crystal  symmetry  functional  result
Na$_3$PtSc$_3$O$_8$  R-3m, no. 166  DFT-r2SCAN  Sc quadrupolar coupling constant C$_Q$ (absolute value) 18.1 MHz; highest ν$_{NQR}$(Sc) 3.88 MHz
Hf2Ni2Cu2InAl  P-4m2  DFT-r2SCAN  highest ν$_{NQR}$(Al) 0.136 MHz
ScZn$_3$  P6$_3$/mmc, no. 194  DFT-r2SCAN  per-atom electron population of the occupied Sc(3d) states 2.5; Sc 3d-band center vs. E$_F$ (occupied states) -1.64 eV; per-atom electron population of the occupied Zn(3d) states 10; Zn 3d-band center vs. E$_F$ (occupied states) -7.48 eV
K2ThF6  P-62m  r²SCAN shifted to the HSE06 gap  threshold energy for direct absorption of 1 per micrometer 8.99 eV; calculated offset of the absorption onset above the band gap 0.07 eV; threshold energy for direct absorption of 10 per micrometer 9.11 eV; direct absorption coefficient at 589 nm 0.00 per μm; ideal PCE at 0.5 μm absorber thickness (direct transitions only) 0.0 %
Mg$_3$Ni$_2$Ag  P4/mmm, no. 123  DFT-r2SCAN  mean Bader atomic volume of magnesium 5.7 Å^3; mean Bader atomic volume of nickel 23.7 Å^3; mean Bader atomic volume of silver 26.7 Å^3
CsEr6CI12  R-3  r²SCAN+rVV10  splitting between the top valence band and the next same-spin band 0.00 eV
Y$_2$Hf$_2$Sn$_2$N  I4/mmm, no. 139  DFT-r2SCAN  mean Bader atomic volume of yttrium 17.6 Å^3; mean Bader atomic volume of hafnium 15.8 Å^3; mean Bader atomic volume of tin 37.4 Å^3; mean Bader atomic volume of nitrogen 13.0 Å^3
barium stannate  P2$_1$/c, no. 14  r²SCAN shifted to the HSE06 gap  threshold energy for direct absorption of 1 per micrometer 4.28 eV; calculated offset of the absorption onset above the band gap 0.18 eV; threshold energy for direct absorption of 10 per micrometer 5.00 eV; direct absorption coefficient at 589 nm 0.00 per μm; ideal PCE at 0.5 μm absorber thickness (direct transitions only) 0.0 %
Hf$_3$Zn$_2$Ga$_2$  Immm, no. 71  DFT-r2SCAN  unscreened Drude plasma energy 4.52 eV; lowest principal unscreened plasma frequency 2.91 eV; position of the lowest plasmon resonance 16.76 eV; fraction of incident sunlight absorbed by an opaque specimen 47 %; VLT (10 nm film) 31 %; spectral width of the indefinite-permittivity range 0.00 eV
RbMnCl$_3$·2H$_2$O  P-1, no. 2  r²SCAN+U  maximum sphere-projected spin moment 4.25 μB
CaCu$_2$Zn$_5$  Immm, no. 71  DFT-r2SCAN  mean Bader atomic volume of calcium 14.3 Å^3; mean Bader atomic volume of copper 16.7 Å^3; mean Bader atomic volume of zinc 16.6 Å^3
Rb$_6$RaI$_8$  Fm-3m, no. 225  r²SCAN+rVV10  principal EFG component V$_{zz}$ at the Rb site 0.28 ×10²¹ V/m²; asymmetry parameter of the electric field gradient at Rb 0.61; Rb quadrupolar coupling constant C$_Q$ (absolute value) 0.888 MHz; highest ν$_{NQR}$(Rb) 0.470 MHz; principal EFG component V$_{zz}$ at the Ra site 0.00 ×10²¹ V/m²
Tl3TbAc2Te6  C2/m  r²SCAN+rVV10  electron effective mass at 4° from the a axis 0.38 mₑ; electron m* (∥ b) 0.82 mₑ; effective mass of electrons at an angle of 4° to the normal of the ab plane 1.3 mₑ
filled skutterudite SrOs$_4$Sb$_{12}$  -  DFT-r2SCAN  Fermi-level density of states g(E$_F$) in the presence of SOC 0.74 per eV per atom
SrFeIO6  P312  DFT-r2SCAN  splitting between the top valence band and the next same-spin band 0.08 eV
TlIn$_4$I$_5$  R-3m, no. 166  r²SCAN+rVV10  E_above_hull 54 meV atom⁻¹; cohesive energy E$_c$ 2.53 eV/atom; density ρ 5.26 g/cm^3; E$_{form}$ (SOC) -0.478 eV/atom